First-principles data

RPBE gives Ag substituting for Al at the (211) twin boundary in θ-CuAl2 (one segregated atom for every 0.74 nm² of boundary) (remark: not checked against measurements) a segregation energy from a substitutional site in bulk CuAl2 (negative if bound) (most stable site) of -0.34 eV.